formula  case  functional  remark  initial-state oxygen 1s core-electron binding energy minus its mean value in the film without defects [eV]  initial-state oxygen 1s core-electron binding energy minus that of the same atom without the defect [eV]
amorphous form of In2O3  O atom (bonded to 4 In; 2.93 Å from the defect) at an O vacancy with one H 2.6 Å away (charge -1; as H on metal; the missing O was bonded to 4 In; the metals nearest to the vacant site are In at 1.8 Å, In at 2.1 Å, In at 2.3 Å, In at 3.0 Å and In at 3.9 Å)  r²SCAN  not checked against measurements; a learned potential made the glass; it may ionize in a larger cell; metals trap two of the electrons, and in HSE06 such forms are almost never as stable as charge +1; without the cell's charged background, about 0.2 eV higher per unit of positive charge; with the core hole its sign may differ  0.26  -0.03